DFT results

| formula | symmetry | case | functional | remark | result |
|---|---|---|---|---|---|
| AlCu | P6̄m2 | cell parameters taken from TiCu | BLYP | - | density of states within about 0.2 eV of the Fermi level 0.285 states/eV per atom; mean Fermi velocity 10.18 10⁵ m/s |
| Ti₂Se | P3̄m1 | - | GGA-PBE | doubtful | density of states within about 0.2 eV of the Fermi level 0.446 states/eV per atom |